Computed values

originally bare (010) face of alpha-MoO₃ with 3.1 oxygen atoms removed per square nanometer and 2 F put in place of each, reaction O(surface) + 2 HF(g) → 2 F(surface) + H2O(g), 1.29 nm² slab cell by HSE06//r2SCAN+rVV10 (remark: not checked against measurements; a rebuilt layer, which a real surface needn't reach; the slab may be too thin) → mean energy change of the reaction on going from zero to this coverage -0.29 eV, average reaction energy from 1.5 per nm² to this coverage -0.53 eV
bare W(110) surface, reaction Mo(CO)6 → Mo(CO)6* (between the inhibitors) at a full inhibitor layer of ethanol (bound by EtOH → C2H5O* + ½ H2; 6.7 per nm²), in-plane cell area 1.48 nm² by optB88-vdW//r2SCAN+rVV10 (remark: not checked against measurements; the inhibitors move aside, over an unknown barrier) → E(adsorbed products) − E(separated reactants) -0.81 eV
glassy Ga₂O₃, O atom (bonded to 3 Ga at 1.85 to 1.87 Å), pristine, quenched model 4 by r2SCAN meta-GGA (remark: such values missed their lab check; a learned potential made the glass) → ¹⁷O quadrupolar coupling constant C_Q 6.16 MHz, EFG asymmetry parameter η 0.25
LiNbO3-type TaLiO₃, Znᵢ defect by DD-RSH-CAM (remark: a lower state may be missing; the guest may have taken a host atom's site; this method missed its lab check) → (2+/1+) level relative to the valence band maximum 5.92 eV, (2+/1+) level's depth below the conduction band minimum 0.70 eV
elementary step MoNF₃* + H* → MoNF₂* + HF* on β-Mo₂N(001) with mixed Mo/N termination by rev-vdW-DF2 (remark: this method missed its lab check) → barrier height from the separately adsorbed reactants 2.30 eV
reaction H₂O + SiH(GeH₃)₂(SiH₃) → SiH(OH)(GeH₃)₂ + SiH₄ in aqueous solution, undissociated species, c = 1 mol/L, pure H2O as implicit solvent only by ωB97M-V/C-PCM//B3LYP-D4 (remark: checked against only a few measurements) → Gibbs free energy change for the reaction at 25 °C -68.2 kJ/mol
shorted Hf₀.₅Zr₀.₅O₂ FeCAP (Pca21 phase, (001) orientation) with RhAl(110) on both sides, 8 cation planes thick, ordered alloy, CsCl-type RhAl strained to fit the film, abrupt single-domain model, polarization counted from cubic fluorite, polarized from bottom to top, with one O vacancy in the outermost layer at the top interface, one per 79 Å², neutral cell, planes counted from the interface that the polarization points away from by r2SCAN+rVV10 (remark: not checked against measurements) → band shift ΔE in cation layer 1 (defective minus pristine, Fermi levels aligned) -0.04 eV, band shift ΔE in cation layer 2 (defective minus pristine, Fermi levels aligned) -0.06 eV, band shift ΔE in cation layer 3 (defective minus pristine, Fermi levels aligned) -0.09 eV, band shift ΔE in cation layer 4 (defective minus pristine, Fermi levels aligned) -0.11 eV, band shift ΔE in cation layer 5 (defective minus pristine, Fermi levels aligned) -0.14 eV, band shift ΔE in cation layer 6 (defective minus pristine, Fermi levels aligned) -0.18 eV
Ir [Fm3̄m], open step edge parallel to [112̄] between (111) terraces, 6-fold coordinated Ir atom (neighbors within 3.25 Å) on the stepped (243) surface with 8.1 Å wide terraces and unreconstructed single-layer steps by GGA-PBEsol → displacement u⊥ from the bulk lattice site (normal to the vicinal plane, positive outwards) -0.18 Å, mean signed deviation of bond lengths from their bulk values -3.3 %, occupied d-band center relative to the Fermi level -2.77 eV
low quartz (SiO₂), Naᵢ defect, charge 0, spin 1/2, about C1 symmetry, nucleus: O with 2 Si at 1.60 to 1.61 Å, 3.73 Å from the atom with the most spin by r2SCAN on HSE06 geometries (remark: this charge is never the stable one) → ¹⁷O quadrupolar coupling constant CQ -5.27 MHz, spin-up minus spin-down electron count in the atom's Voronoi cell 0.027 electrons
diamond cubic Si [Fd-3m], interstitial Hf, charge 0, spin 1, about C3v symmetry, nucleus: Hf with 10 Si at 2.47 to 2.82 Å, part of the defect and with the most spin by PBEsol on HSE06 geometries (remark: the ground state is unsure; sensitive to the k-mesh) → spin-up minus spin-down electron count in the atom's Voronoi cell 0.312 electrons
amorphous In-Ga-Zn oxide (In:Ga:Zn = 1:3:6), O atom (bonded to 2 Ga and 1 Zn; 3.81 Å from the defect) at an O vacancy holding one H (charge -1; as H on metal; the missing O was bonded to 2 Ga and 2 Zn; nearest metals Ga at 1.3 Å, Zn at 1.8 Å, Zn at 2.0 Å, Zn at 3.1 Å and Ga at 3.6 Å) by HSE06 on r2SCAN geometries (remark: such values missed their lab check; a learned potential made the glass; metals trap two of the electrons, and in HSE06 such forms are almost never as stable as charge +1; includes a lasting rearrangement of the glass) → ¹⁷O quadrupolar coupling constant C_Q 4.54 MHz
Ru [P63/mmc], free-standing 1.21 nm diameter [2-1-10] nanowire, 23 atoms per repeat by RPBE on rescaled r2SCAN geometries (remark: functionals differ widely on its moments; its moments gain little, and may vanish with more k-points) → N(EF) 1.31 states/(eV atom)